Computed values

compound	space group	system	theory	result
SiSn	I212121	-	WC	computed E_g 0.16 eV
delta′-Ti₂N	-	(001) biaxial strain, ε_∥ = +1.5%, ε_⊥ = 0	PBE	average distance from each atom to its closest neighbor 2.049 Å; minimum distance from Ti to its nearest neighbors 2.049 Å; largest Ti–ligand distance in the first coordination shell 2.112 Å